Computed values

| compound | symmetry | system | method | remark | Fermi contact term of the ¹¹⁹Sn hyperfine interaction [MHz] | ¹¹⁹Sn dipolar hyperfine coupling T (A∥ = a_iso + 2T) [MHz] |
|---|---|---|---|---|---|---|
| rutile SnO₂ | P4₂/mnm | Ta dopant on a Sn site next to a Zn dopant on a Sn site (Ta_Sn–Zn_Sn), charge +1, spin 1, about C1 symmetry, nucleus: Sn with 6 O at 2.02 to 2.21 Å, 3.69 Å from the atom with the most spin | HSE06 | the isotropic part lacks core polarization | 60.3 | 3.09 |